DFT results

crystal; method; segregation energy per point defect [eV]; grain boundary excess energy [J/m2]; excess free volume [Å]
Σ = 3 (111) boundary in copper with hydrogen occupying interstice 1 (2-fold cell); PET-MAD (a learned potential); 0.0255; 0.0670; 0.142